subsurface interstitial N under the Si-terminated C54-TiSi2(111) surface, axes a < b < c, the most weakly bound atom of an adsorbed layer of 4.4 N atoms/nm² (3 per cell), with the others left on the surface, most stable site up to 2.15 Å deep by rev-vdW-DF2 (remark: the clean surface is partly reconstructed) -> largest displacement of a host atom (in the cell, from all its N atoms together) 0.89 Å, strain energy of the host lattice (in the cell, from all its N atoms together) 2.40 eV
tetragonal (P42/nmc) Hf0.5Zr0.5O2 with Ti on 37.5% of the cation sites, stress-free, one quasi-random Ti12Hf10Zr10O64 cell by r2SCAN+rVV10 (remark: not checked against measurements; the tetragonal cell is distorted, and is tetragonal only on average) -> mean optical permittivity 5.45